Simulation summary

r2SCAN+rVV10 run on Nb_4/Si(100)-p(2×2), clean, asymmetric dimers, not reacted with the substrate (remark: this method missed its lab check; an atom lies within the surface; may include a change of the surface itself; the flat form isn't level) finished: energy difference between heaped or upright and flat-lying structures (former minus latter) = 1.73 eV
HSE06-D3(BJ) on r2SCAN+rVV10 geometries run on AbbA BccB-to-AbbA CaaC sliding path of the Se-Ga-Ga-Te-Te-Ga-Ga-Se (bottom to top) Ga₂SeTe bilayer of GaSe-type layers, registry given bottom first, anions in caps (remark: not checked against measurements) finished: change in the electrostatic potential step (top vacuum minus bottom vacuum) = 57.0 mV, switchable vertical polarization in 2D (half the absolute difference in areal dipole density between the two states) = 0.252 pC/m
RPBE//rev-vdW-DF2 run on Al(CH₃CH(CH₂)CH₃)Cl* → AlCl* + CH₃CH(CH₂)CH₃* on the Al-terminated D0_23-ZrAl₃(110) surface (remark: this method puts whole depositions too far uphill) finished: reaction energy for separately adsorbed reactants and products = 0.30 eV
HSE run on Si vacancy defect near the (001) Si/Si₃N₄ interface, site with 4 bonded Si neighbours, 3.8 Å into Si from interface 1 (remark: one site in one model; the defect moves or rebonds away from this site; the carrier is trapped on other atoms nearby; this method missed its lab check) finished: 29Si isotropic hyperfine interaction at the main spin-bearing atom, charge state 0 = -116.4 MHz
r2SCAN with HSE06 band edges run on ZnSe, Re atom occupying a Zn lattice site, atoms exchanged with reservoirs of the pure elements (remark: not checked against measurements) finished: midgap formation energy = 4.34 eV, thermodynamically stable charge state at E_F = E_VBM + E_g/2 = 1 e
HISS run on Si₂=N• dangling bond with added F near the polar-face Si₃N₄/Al₀.₂₅Ga₀.₇₅N interface, 4.6 Å deep in a-Si₃N₄ on N-face Al₀.₂₅Ga₀.₇₅N (0001̄), interface 2 (remark: one site in one model; a lower structure may be missing; the passivant doesn't stay bonded at the defect; the defect moves or rebonds away from this site; a nearby site is lower; a lower state of another sort isn't counted; the same calculation in HSE06 missed its lab check) finished: energy of the 0/-1 transition level relative to the valence-band edge of Al₀.₂₅Ga₀.₇₅N = 2.29 eV
r2SCAN+rVV10 run on pristine Ge(100) in the p(2×2) asymmetric-dimer structure, band of the C-H stretch of CH3 bonded to N (the 3rd highest in wavenumber of 3 such; one mode per cell) at the reacting site after the step Hf(NMe2)4 → Hf(NMe2)3* + NMe2*, computational cell 1.3 nm² in area (remark: the product may have lower forms) finished: harmonic wavenumber = 2851 cm-1, anharmonic vibrational frequency in the Morse approximation = 2722 cm-1, harmonic wavenumber with deuterium substituted for hydrogen = 2063 cm-1
r2SCAN on HSE06 geometries run on zircon-type ZrSiO₄, F atom occupying an O lattice site, charge 0, spin 1/2, about Cs symmetry, nucleus: Zr with 7 O at 2.12 to 2.34 Å, with the most spin (remark: hardly checked against measurements for such a metal; this charge is never the stable one; much of the isotropic part may be the PAW potential's error; the isotropic part is numerically unsure by about 3 MHz; the orbital term is left out, and may be large; the isotropic part lacks core polarization; in a test radical the isotropic part was over 25% off the all-electron value) finished: isotropic ⁹¹Zr HFCC = 117 MHz
HSE06 ΔSCF on r2SCAN+rVV10 geometries run on fluorinated wurtzite ZnO(101̄0) (F coverage 11.9 nm⁻²), C atom (in C2H6Al; bonded to 3 H and Al, and to Zn of the surface) of reacted AlMe2Cl (split into C2H6Al (on F, O and Zn) and Cl (on Zn)), θ = 0.75 nm⁻² (remark: its lab check passed, but had no case like this; the surface is metastable, as it has a lower form; other products may be lower) finished: E_B(C 1s) (adsorbate-free surface E_vac = 0, calibrated to one experimental line) = 290.31 eV
HSE run on α-quartz GeO₂ (#152), Y atom occupying a Ge lattice site neighboring a F atom occupying an O lattice site, charge +1, spin 1/2, about C1 symmetry, nucleus: O with 1 Ge at 1.80 Å and 1 Y at 2.63 Å, with the most spin finished: integrated p spin density inside the atomic PAW sphere = 0.736 electrons
r2SCAN on r2SCAN+rVV10 geometries run on amorphous hydrogenated silicon carbide (a-SiC:H) containing 42 at.% hydrogen (Si₄₀C₄₄H₆₀ model), reaction Si-C + HCl → Si-Cl + H-C of one molecule with one Si-C bond, lowest-lying among such bonds considered (remark: barely checked against measurements; the glass is a bond-switching model; probably about 0.2 eV too low, to judge by coupled cluster on molecules; the molecule may have easier ways to react) finished: transition state energy E_TS (referenced to the free gas and pristine glass) = 0.78 eV
r2SCAN ΔSCF on HSE06 geometries run on amorphous Al₂O₃/amorphous In₃GaZn₂O₈ heterostructure, In atom (bonded to 6 O at 1.99 to 2.46 Å; 3.6 Å from the defect's centre; 6.6 Å into the amorphous In3GaZn2O8 from the other interface) at an O vacancy (charge +2; 6.8 Å into the amorphous In3GaZn2O8 from the interface) in a stack (remark: atoms' shifts narrowly missed their lab check; one small model of the interface; includes a wider rearrangement of the stack; an unsure alignment) finished: In 3d chemical shift relative to the same atom in the absence of the defect = 0.16 eV
r2SCAN molecular dynamics run on ZrO₂(1̄11) (monoclinic), bare then modified, O ⟶ 2 Cl at 0.8 nm⁻², recoil ejection of Cl from the surface, outward normal impulse on the chlorine atom, bound to the surface via 2 zirconium neighbors and recessed 0.16 Å from the highest atom, recoil energy 6.208 eV, one trajectory in a 1.33 nm² cell at 0 K finished: upward displacement of the Cl atom at 9.18 fs = 0.52 angstrom, upward displacement of the Cl atom at 19.38 fs = 1.06 angstrom, upward displacement of the Cl atom at 28.8 fs = 1.50 angstrom, upward displacement of the Cl atom at 41.38 fs = 2.04 angstrom, upward displacement of the Cl atom at 55.44 fs = 2.57 angstrom, upward displacement of the Cl atom at 68.3 fs = 3.01 angstrom
DD-PBE0 on HSE06 geometries run on GaAs, antisite Ga on the As sublattice neighboring a B atom occupying a Ga lattice site, charge -1, spin 1/2, about Cs symmetry, nucleus: Ga with 3 As at 2.46 to 2.52 Å and 1 Ga at 2.52 Å, 2.52 Å from the atom with the most spin, mean of 2 alike (remark: the isotropic part lacks core polarization) finished: ⁶⁹Ga isotropic hyperfine coupling = 474 MHz, b(⁶⁹Ga) (axial hf term, A∥ = a + 2b) = 36.8 MHz
DD-RSH-CAM run on ordered Mg₀.₁₂₅Zn₀.₈₇₅Se (#216), P atom occupying a Se lattice site, ordered alloy, 16e site, 3 Zn + 1 Mg neighbours at a mean 2.47 Å (remark: this charge state isn't settled) finished: P–Se nearest-neighbour bond length for charge +3 = 2.29 angstrom, off-center displacement of P (charge state +3) = 1.65 angstrom
rev-vdW-DF2 run on Zn-doped Cu(100) (one substitutional Zn in the topmost layer) finished: height of Zn relative to the top atomic plane of the clean surface = 0.13 angstrom, Zn displacement from the ideal lattice site = 0.13 angstrom, shortest Zn–Cu distance = 2.56 angstrom, net charge on zinc (Bader partitioning) = 0.18 e, max. host atom displacement = 0.02 angstrom
rev-vdW-DF2 run on AlH2Cp adsorbed on Al-terminated NiAl(100) (remark: an adsorbate's ring lies on the surface, and has nearly left its metal) finished: shortest bond from adsorbate Al to surface Al = 2.63 angstrom, shortest Al-Ni distance (adsorbate Al, surface Ni) = 2.66 angstrom, shortest C-Al distance (adsorbate C, surface Al) = 2.03 angstrom, shortest H-Al distance (adsorbate H, surface Al) = 1.76 angstrom, largest C-C bond length inside the adsorbate = 1.57 angstrom, Al–C bond length in the adsorbate = 1.95 angstrom
harmonic transition-state theory on rev-vdW-DF2 run on reaction Al(CH3CH(CH2)CH3)(iPr-amd)* → Al(iPr-amd)* + CH3CH(CH2)CH3* on Al-terminated Ni2Al3(10-11), iPr-amd: N,N'-diisopropylacetamidinate (remark: this method missed its lab check on barriers; a much lower path may exist) finished: log10 of the forward rate coefficient in s⁻¹ at 200 °C = 1.5, log10 of the forward rate coefficient in s⁻¹ at 300 °C = 3.9, log10 of the forward rate coefficient in s⁻¹ at 400 °C = 5.6, log10 of the backward rate constant in site⁻¹ s⁻¹ at 300 °C and unit coverages = 5.2
LAK on r2SCAN geometries run on amorphous Ga-Zn oxide (Ga:Zn = 2:1), O atom (bonded to 2 Ga and 2 Zn; 3.04 Å from the defect) at an O vacancy (charge 0; the missing O was bonded to 3 Ga; nearest metals Ga at 1.5 Å, Ga at 1.9 Å, Ga at 2.2 Å, Ga at 3.1 Å and Zn at 3.4 Å) (remark: such values missed their lab check; a learned potential made the glass; includes a lasting rearrangement of the glass) finished: oxygen-17 quadrupolar coupling C_Q = 3.33 MHz
r²SCAN run on amorphous phase of In-Ga-Zn-O with 5:1:3 cation stoichiometry, In atom (with a share of the trapped electrons; neighbours O at 2.09, 2.09, 2.29 and 2.30 Å; nearest metal In at 2.84 Å; 2.01 Å from the defect) at an O vacancy holding one H (charge -1; as H on metal; the missing O was bonded to 2 In and 2 Zn; nearest metals In at 1.6 Å, In at 2.0 Å, Zn at 2.1 Å, Zn at 3.2 Å and Zn at 3.5 Å) (remark: such values missed their lab check, which had only other elements; a learned potential made the glass; metals trap two of the electrons, and in HSE06 such forms are almost never as stable as charge +1) finished: ¹¹⁵In quadrupolar coupling constant C_Q = -312 MHz, η_Q = 0.48
r²SCAN run on amorphous In-Ga-Zn oxide (In:Ga:Zn = 2:1:2), O atom (bonded to 3 In and 1 Zn; 3.72 Å from the defect) at an O vacancy holding one H (charge +1; as H on metal; the missing O was bonded to 3 In and 1 Zn; nearest metals In at 1.8 Å, Zn at 2.0 Å, In at 2.2 Å, Ga at 3.5 Å and Zn at 3.7 Å) (remark: such values missed their lab check; a learned potential made the glass; includes a lasting rearrangement of the glass; the sign means little, as η is near 1) finished: oxygen-17 quadrupolar coupling C_Q = -1.51 MHz, η_Q = 0.97
RPBE ΔSCF on r2SCAN+rVV10 geometries run on pristine platinum (111) substrate, Si atom (in H3NSi3; bonded to H and N, and to 3 Pt of the surface; one of 3 alike) of reacted trisilylamine (split into H3NSi3 (on Pt) and 6 × H (on Pt)), θ = 0.94 nm⁻² (remark: its lab check passed, but had no case like this; other products may be lower) finished: BE(Si 2p3/2) relative to the Fermi edge with single-line experimental calibration = 100.16 eV
HSE06 (partly with r2SCAN force constants) + T-matrix and Boltzmann transport run on rutile SnO₂ (#136), Cl atom occupying an O lattice site, q = +1, without phonon-carrier scattering, orientational average (remark: the same calculation in r2SCAN missed its lab check on dopants that give free carriers; the defect's scattering is probably a little low; rough, as an atom is too loosely held to be harmonic) finished: lattice thermal conductivity at 300 K for a defect concentration of 1 × 10¹⁷ cm⁻³ = 47.7 W/(m·K), phonon heat conductivity for 1 × 10¹⁸ defects per cubic centimetre at 300 K = 47.6 W/(m·K), 300 K lattice thermal conductivity at a defect density of 1E19 cm-3 = 46.4 W/(m·K), lattice thermal conductivity (LTC) with 1 × 10^20 defects/cm^3 at T = 300 K = 38.5 W/(m·K), k_L (300 K, defect conc. 1e21 cm⁻³) = 19.3 W/(m·K)
optB88-vdW//rev-vdW-DF2 run on CH₂C* dissociation to CHC* and H* on Mo/Si-terminated t-MoSi₂(110) (remark: not checked against measurements) finished: reaction energy for separately adsorbed reactants and products = 1.01 eV
r2SCAN+rVV10 run on clean hexagonal La₂O₃(0001) surface after substitution of 3.3 O nm⁻² by 2 Br each, periodic surface cell, 1.20 nm² in area (remark: a rebuilt layer, which a real surface needn't reach) finished: ⟨q_Bader⟩ before modification, surface La sites taking up 3 added Br = 2.09 e, final-state mean Bader charge of surface lanthanum bonded to 3 added Br = 2.03 e, average backbond length to O before the modification for surface La bound to 3 of the added Br (intact backbonds only) = 2.597 angstrom, mean d(La–O) of intact back bonds, post-modification, surface La with 3 added Br = 2.356 angstrom
r2SCAN+rVV10 run on layered hexagonal phase of AlN containing gallium at 8.33% and lanthanum at 8.33% of the cation sites, constrained to stay flat, cell and ions relaxed to zero stress, single Al₄₀Ga₄La₄N₄₈ SQS cell (remark: not checked against measurements) finished: a-axis length = 3.370 angstrom, c lattice parameter = 4.362 angstrom
HSE06-D3(BJ)//r2SCAN+rVV10 with a ωB97M-V cluster correction run on β-Si3N4(0001) with 6.0 NH2 and 6.0 NH per nm², reaction N-InMe2* + N2H4 → N-InMe(NHNH2)* + CH4 (co-reactant's ligand exchange; following N-H* + InMe3 → N-InMe2* + CH4; the grafted In is bonded to one N and two NH2 of the surface), 1.50 nm² cell (remark: not checked against measurements) finished: reaction energy from separated reactants to separated products = -0.45 eV, reaction energy ΔE_r before product desorption, referenced to the separated reactants = -0.65 eV, energy cost of releasing the product molecule from the surface into the gas phase = 0.20 eV
r2SCAN+rVV10 run on (101) face of α-cristobalite (SiO₂) bearing 4.9 single silanols (≡Si–OH) per square nanometre, reaction In-O-H* + Sn(NMe2)4 → In-O-Sn(NMe2)3* + HNMe2 (next cycle's ligand exchange; following O-H* + InMe3 → O-InMe2* + CH4 and then O-InMe2* + H2O → O-InMe(OH)* + CH4 and then O-InMe(OH)* + H2O → O-In(OH)2* + CH4; the grafted In is bonded to one O and one OH of the surface), simulation box cross-sectional area: 1.63 nm2 (remark: this method missed its lab check on barriers; a barrierless path may exist; a higher saddle may lie on the way; a lower path may exist; the starting surface has a lower form) finished: intrinsic activation energy (adsorbed state to transition state) = 0.61 eV, saddle-point energy relative to the reactant asymptote = -1.68 eV, activation barrier for the reverse reaction, starting from the adsorbed products = 0.64 eV, overall activation energy (maximum energy increase from any state to any later state, including desorption) = 0.79 eV
PBE0-D3(BJ) on r2SCAN+rVV10 geometries run on sp²-bonded amorphous BN, reaction B-N + HBr → B-Br + H-N of one molecule with one B-N bond, one scissile bond of 1.45 Å selected for a low-lying transition state, with 3 N around the target B and 3 B around the leaving N, whose other bonds are at 112° and 115° to it (remark: the glass is a bond-switching model; the molecule splits at another bond first; the attacked bond doesn't fully break) finished: calculated Γ-point band gap of the product supercell = 4.02 eV
r²SCAN run on amorphous phase of In-Ga-Zn-O with 5:1:6 cation stoichiometry, O atom (bonded to 3 In; 3.27 Å from the defect) at interstitial H (charge +1; as a hydroxyl; nearest metals Zn at 2.4 Å, Zn at 2.4 Å, In at 2.6 Å, Ga at 2.7 Å and In at 2.9 Å) (remark: such values missed their lab check; a learned potential made the glass) finished: oxygen-17 quadrupolar coupling C_Q = 4.79 MHz, η_Q = 0.76
r²SCAN run on InN, Ta atom occupying an In lattice site, q = +2 finished: on-site force constant of Ta along the softest direction = 33.4 eV/Å², intermediate principal on-site spring constant k_mid of tantalum = 34.9 eV/Å², maximum principal value of the onsite force-constant tensor Φ_ii of the tantalum atom = 34.9 eV/Å²
LC-ωPBE-D3(BJ)/SMD//B3LYP-D4 run on the aqueous cleavage of the Hf-N bond of HfF3-NH2 (a cluster model of the oxidised surface of a nitride of Hf) by HCl, 3 further explicit waters, etchant at 1 mol/L, its parts already together, a path on which the metal first binds the new group (remark: this method missed its lab check; the metal has fewer neighbors than in many solids, so may react far more easily than its film; the metal may hold too few waters; ωB97M-V's barriers on metals are below measured ones) finished: activation free energy at 25 °C (largest rise from the reactants or any earlier minimum) = 47.6 kJ mol⁻¹, log₁₀(k_TST/s⁻¹) per bond (25 °C, [preassociated etchant] = 1 M) = 4.5